{"compound": "gaseous Al(acac)2⁻", "system": "singlet, anion of: bis(acetylacetonato)aluminium", "method": "PBE0-D3(BJ)//ωB97X-D3(BJ)", "remark": "a ground state's spin is unsure", "E(triplet) − E(singlet) [eV]": 0.02}
{"compound": "gaseous La(iPrCp)", "system": "name: (isopropylcyclopentadienyl)lanthanum", "method": "ωB97M-V//ωB97X-D3(BJ)", "remark": "a ground state's spin is unsure; spin-contaminated", "E(triplet) − E(singlet) [eV]": 0.13}
{"compound": "gaseous TaCl3(OiPr)⁻", "system": "singlet, anion of: trichloro(isopropoxo)tantalum", "method": "B2GP-PLYP-D3(BJ)//ωB97X-D3(BJ)", "E(triplet) − E(singlet) [eV]": 0.21}
{"compound": "gaseous Ta(NtBu)Br2⁻", "system": "singlet, anion of: dibromo(tert-butylimido)tantalum", "method": "ωB97M-V//ωB97X-D3(BJ)", "remark": "a ground state's spin is unsure; spin-contaminated", "E(triplet) − E(singlet) [eV]": 0.14}
{"compound": "gaseous Mo(PhEt)(CO)2", "system": "name: dicarbonyl(ethylbenzene)molybdenum", "method": "PBE0-D3(BJ)//ωB97X-D3(BJ)", "E(triplet) − E(singlet) [eV]": 0.37}
{"compound": "gaseous ZrF(NMe2)2⁻", "system": "singlet, anion of: bis(dimethylamido)fluorozirconium", "method": "B2GP-PLYP-D3(BJ)//ωB97X-D3(BJ)", "E(triplet) − E(singlet) [eV]": 0.67}
{"compound": "gaseous Ir(N2)⁻", "system": "singlet, anion of: (dinitrogen)iridium", "method": "B2GP-PLYP-D3(BJ)//ωB97X-D3(BJ)", "remark": "a ground state's spin is unsure", "E(triplet) − E(singlet) [eV]": 0.53}
{"compound": "gaseous Mo(C6H6)(CO)2", "system": "name: (benzene)dicarbonylmolybdenum", "method": "ωB97M-V//ωB97X-D3(BJ)", "E(triplet) − E(singlet) [eV]": 0.38}
{"compound": "gaseous HfCl2", "system": "name: hafnium dichloride", "method": "r2SCAN-D4//ωB97X-D3(BJ)", "E(triplet) − E(singlet) [eV]": 0.20}
{"compound": "gaseous HfBr3⁻", "system": "singlet, anion of: hafnium tribromide", "method": "PBE0-D3(BJ)//ωB97X-D3(BJ)", "E(triplet) − E(singlet) [eV]": 0.19}
{"compound": "gaseous Rh(cod)⁻", "system": "singlet, anion of: (1,5-cyclooctadiene)rhodium", "method": "B2GP-PLYP-D3(BJ)//ωB97X-D3(BJ)", "remark": "a ground state's spin is unsure", "E(triplet) − E(singlet) [eV]": 0.17}
{"compound": "gaseous IrOI2⁺", "system": "singlet, cation of: diiodooxoiridium", "method": "B2GP-PLYP-D3(BJ)//ωB97X-D3(BJ)", "remark": "a ground state's spin is unsure", "E(triplet) − E(singlet) [eV]": 0.23}
{"compound": "gaseous Nb(NtBu)(NEt2)2⁻", "system": "singlet, anion of: (tert-butylimido)bis(diethylamido)niobium", "method": "ωB97M-V//ωB97X-D3(BJ)", "E(triplet) − E(singlet) [eV]": 0.27}
{"compound": "gaseous HfH(NMe2)", "system": "name: (dimethylamido)hydridohafnium", "method": "PBE0-D3(BJ)//ωB97X-D3(BJ)", "remark": "the spin-orbit correction may lower a closed shell slightly too much", "E(triplet) − E(singlet) [eV]": 0.34}
{"compound": "gaseous Ir(PF3)⁻", "system": "singlet, anion of: (trifluorophosphine)iridium", "method": "PBE0-D3(BJ)//ωB97X-D3(BJ)", "remark": "a ground state's spin is unsure", "E(triplet) − E(singlet) [eV]": 0.21}
{"compound": "gaseous MoO2(OH)⁻", "system": "singlet, anion of: hydroxodioxomolybdenum", "method": "ωB97M-V//ωB97X-D3(BJ)", "E(triplet) − E(singlet) [eV]": 0.25}
{"compound": "gaseous Pt(MeCp)Me", "system": "name: methyl(methylcyclopentadienyl)platinum", "method": "B2GP-PLYP-D3(BJ)//ωB97X-D3(BJ)", "remark": "a ground state's spin is unsure", "E(triplet) − E(singlet) [eV]": 0.35}
{"compound": "gaseous RuHCl3", "system": "name: trichlorohydridoruthenium", "method": "r2SCAN-D4//ωB97X-D3(BJ)", "remark": "a ground state's spin is unsure", "E(triplet) − E(singlet) [eV]": -0.04}
{"compound": "gaseous Sc(SH)2⁻", "system": "singlet, anion of: bis(sulfanyl)scandium", "method": "ωB97M-V//ωB97X-D3(BJ)", "E(triplet) − E(singlet) [eV]": 0.48}
{"compound": "gaseous Cu(vtms)⁻", "system": "singlet, in loosely held pieces, anion of: (vinyltrimethylsilane)copper", "method": "r2SCAN-D4//ωB97X-D3(BJ)", "E(triplet) − E(singlet) [eV]": 0.09}
{"compound": "gaseous Nb(OMe)3", "system": "name: trimethoxoniobium", "method": "r2SCAN-D4//ωB97X-D3(BJ)", "E(triplet) − E(singlet) [eV]": 0.07}
{"compound": "gaseous Co(CO)2⁻", "system": "singlet, anion of: dicarbonylcobalt", "method": "ωB97M-V//ωB97X-D3(BJ)", "remark": "a ground state's spin is unsure; spin-contaminated", "E(triplet) − E(singlet) [eV]": 0.16}
{"compound": "gaseous ScF2⁻", "system": "singlet, anion of: scandium difluoride", "method": "r2SCAN-D4//ωB97X-D3(BJ)", "E(triplet) − E(singlet) [eV]": 0.18}
{"compound": "gaseous HfMe2", "system": "name: dimethylhafnium", "method": "PBE0-D3(BJ)//ωB97X-D3(BJ)", "remark": "the spin-orbit correction may lower a closed shell slightly too much", "E(triplet) − E(singlet) [eV]": 0.31}
{"compound": "gaseous PtBr3⁻", "system": "singlet, anion of: platinum tribromide", "method": "r2SCAN-D4//ωB97X-D3(BJ)", "E(triplet) − E(singlet) [eV]": 0.25}
{"compound": "gaseous AlO2⁺", "system": "singlet, rearranged, cation of: aluminium dioxide", "method": "r2SCAN-D4//ωB97X-D3(BJ)", "remark": "a ground state's spin is unsure", "E(triplet) − E(singlet) [eV]": 0.21}
{"compound": "gaseous MoCp(CO)3⁺", "system": "singlet, cation of: tricarbonyl(cyclopentadienyl)molybdenum", "method": "PBE0-D3(BJ)//ωB97X-D3(BJ)", "E(triplet) − E(singlet) [eV]": 0.17}
{"compound": "gaseous ZrCpMe2⁻", "system": "singlet, anion of: (cyclopentadienyl)dimethylzirconium", "method": "PBE0-D3(BJ)//ωB97X-D3(BJ)", "remark": "a ground state's spin is unsure", "E(triplet) − E(singlet) [eV]": -0.14}
{"compound": "gaseous RhCl2(OH)", "system": "name: dichloro(hydroxo)rhodium", "method": "r2SCAN-D4//ωB97X-D3(BJ)", "remark": "a ground state's spin is unsure", "E(triplet) − E(singlet) [eV]": -0.03}
{"compound": "gaseous W(NtBu)(NMe2)⁺", "system": "singlet, cation of: (tert-butylimido)(dimethylamido)tungsten", "method": "r2SCAN-D4//ωB97X-D3(BJ)", "remark": "a ground state's spin is unsure", "E(triplet) − E(singlet) [eV]": 0.02}
{"compound": "gaseous Ti(NH2)2(NMe2)⁻", "system": "singlet, anion of: diamido(dimethylamido)titanium", "method": "ωB97M-V//ωB97X-D3(BJ)", "remark": "a ground state's spin is unsure; spin-contaminated; the ion is at best metastable", "E(triplet) − E(singlet) [eV]": 0.01}
{"compound": "gaseous WF3Cl", "system": "name: chlorotrifluorotungsten", "method": "PBE0-D3(BJ)//ωB97X-D3(BJ)", "remark": "a ground state's spin is unsure", "E(triplet) − E(singlet) [eV]": 0.01}